Simulation summary

La4Mg3Ga (R-3m) / HISS / DOS within ~0.2 eV of EF: 0.915 states/eV per atom
In2Al2NP3 (Pmm2) / HISS / calculated smallest valence-to-conduction band gap at the same k-point: 1.281 eV
CdSnSSe (R-3m, rhombohedral) / PBEsol / Hill-averaged shear modulus GH: 25.19 GPa / E_VRH: 67.13 GPa / C11: 102.4 GPa / C12: 51.56 GPa / C13: 52.11 GPa / C33: 87.10 GPa
ScTeSe (Cm, monoclinic) / SG4 / volume per atom: 23.0 A^3/atom